Calculated properties

Task: estimate the DFT-PBEsol result for an aluminum interstitial in zincblende Ge$_{0.5}$Si$_{0.5}$ (ordered model, q = +1) (remark: from a small supercell, whose images affect the defect strongly).
Answer: Al–Si distance to the 4 nearest Si neighbors 2.51 angstrom, harmonic aluminum–silicon stretch constant for the 4 closest silicon atoms 4.5 eV/Å², Al–Ge distance to the 6 nearest Ge neighbors 2.84 angstrom and harmonic aluminum–germanium stretch constant for the 6 closest germanium atoms 1.9 eV/Å²

Q: What does DFT-HSE06 give for Al on C's site in 4H-SiC (P63mc) (4H polytype, hexagonal (h) C site, charge -1) (remark: from a small supercell, whose images affect the defect strongly)?
A: The Al–Si distance to the 3 nearest Si neighbors is 2.16 angstrom, the harmonic aluminum–silicon stretch constant for the 3 closest silicon atoms is 18.5 eV/Å², the Al–Si distance (4th nearest Si atom) is 2.19 angstrom and the Al–Si stretching force constant for the 4th nearest Si atom is 16.5 eV/Å².